First-principles data

r²SCAN+rVV10 shifted to the HSE06 gap gives SeF (space group P1, no. 1) a principal index of refraction at λ = 589 nm with vibration direction 22° from c of 2.14, a refractive index at 589 nm nearly normal to the ac plane of 2.32 and a real part of the refractive index at 589 nm with the electric field 9° off the a axis of 2.86.

DFT (r2SCAN) predicts that HfPt2Zn (space group I4/mmm, no. 139) has a Fermi-level density of states of 0.087 per eV per atom.